Simulation summary

formula & space group & functional & result \\
\hline
GdMg3Ni8 & No. 160 & DFT (r2SCAN) & average volume per atom 13.4 Å³/atom \\
(210)-oriented FeB-type TiSi surface & - & r2SCAN+rVV10 & work function Φ 4.49 eV \\